Computed values

[DFT-PBEsol] TlMgInCl6 (space group P312): elastic Debye temperature = 166.1 K
[DFT-PBEsol] GeHfO₃ (space group R3m, rhombohedral): elastic Debye temperature = 360.3 K
[DFT-PBEsol] NbTi₂Ru (space group P4/mmm, tetragonal): elastic Debye temperature = 396.5 K
[SevenNet-l3i5 (machine-learned potential)] Fe₂BiSbO₈ (space group Immm, orthorhombic) (remark: not the ground state): elastic Debye temperature = 466.7 K
[MACE-MPA-0 (machine-learned potential)] InGaSb2 (space group Cm): elastic Debye temperature = 208.4 K
[DFT-PBEsol] YInSbAsO₈ (space group I4̄m2, tetragonal): elastic Debye temperature = 432.0 K
[DFT-HSE06] ScPt₂Si₂ (space group C2/m, monoclinic): elastic Debye temperature = 344.4 K
[DFT (LDA)] In2GaAlSb4 (space group I-4): elastic Debye temperature = 237.5 K